Within r2SCAN, stannite-type SnZnCu2S4 is found to have a lowest optical phonon at the zone centre (negative if imaginary) of 75.22 cm⁻¹.